At the PBEsol level, a single gold adatom on the hydrogen-terminated (111) surface of silicon (one hydrogen atom per top-layer atom) (including reactions with the surface) (remark: the same calculation in r2SCAN+rVV10 missed its lab check; it reacts with the surface, and a lower structure may well be missing) shows a binding energy relative to the free atom (positive = bound) of 1.50 eV.